{"compound": "TaH3(NH3)Cp2 adsorbed on N-terminated ε-TaN(10-11)", "method": "rev-vdW-DF2", "remark": "an adsorbate's ring lies on the surface, and has nearly left its metal; some starts fell apart, so it may be short-lived", "maximum Ta–H bond distance in the adsorbate [angstrom]": 2.03, "Ta-N bond length of the adsorbed species [angstrom]": 2.30}